| crystal | space group | system | theory | remark | result |
|---|---|---|---|---|---|
| SnInF5 | Immm | +1.5% biaxial strain in the (001) plane | DFT (r2SCAN) | doubtful: two programs disagree under PBEsol | lattice constant b 7.785 Å |
| ordered Sn0.125Si0.375Ge0.5 | P3m1 | - | hybrid DFT (HSE06) | without LO-TO splitting | top optical phonon 466 cm-1 |
| Cu2Si | Immm | - | hybrid DFT (HSE06) | without LO-TO splitting | top optical phonon 267 cm-1 |
| W3Ti3Si4 | Amm2 | - | AM05 | - | density of states within about 0.2 eV of the Fermi level 0.650 states/eV per atom |
| As3BN4 | P-43m | - | SOGGA | - | volume 11.5 Å³/atom |
| SiGe | P4322 | - | DFT (r2SCAN) | - | lattice constant a 5.547 Å; lattice constant c 5.547 Å; density 3.920 g/cm³; mean distance to the nearest neighbour 2.385 Å; shortest distance from Ge to its first shell of neighbours 2.401 Å; longest distance from Ge to its first shell of neighbours 2.438 Å |
| LaCr2Si2C | P4/mmm | +0.5% uniaxial strain along [001] | hybrid DFT (HSE06) | - | density of states within about 0.2 eV of the Fermi level 0.299 states/eV per atom; energy relative to the unstrained cell 0.310 meV/atom; uniaxial stress, positive in tension 1.455 GPa |
| ordered Mg0.5Cd0.5O | I-42d | - | DFT (r2SCAN) | - | hole mass (harmonic mean over directions) 1.029 m_e; energy relative to the R-3m structure 49.38 meV/atom |
| InB3P4 | P-4m2 | - | DFT (r2SCAN) | - | theoretical band gap 0.15 eV |
| Cd2Pd2MgBa | P-3m1 | - | hybrid DFT (HSE06) | - | density of states within about 0.2 eV of the Fermi level 0.335 states/eV per atom; elastic constant C11 74.45 GPa; elastic constant C12 81.00 GPa; elastic constant C13 20.45 GPa; elastic constant C33 67.92 GPa; elastic constant C44 14.23 GPa |
| FeNbHf | Imma | - | hybrid DFT (HSE06) | - | theoretical band gap 0.00 eV |
| GeTe2 | P3121 | - | B1WC | - | volume 31.8 Å³/atom |